Simulation summary

Within HISS, Si on C's site near the interface of SiO2 on the polar faces of 4H-SiC (0.4 Å into the 4H-SiC from interface 2, the C face, (000-1), of 4H-SiC against SiO2, at a site bonded to 4 Si) (remark: one site in one model; one charge is only metastable; includes a wider rearrangement of the stack; not converged with the cell's size; the same calculation in HSE06 missed its lab check) is found to have an ε(0/-2) − E$_{VBM}$, 4H-SiC of 4.27 eV.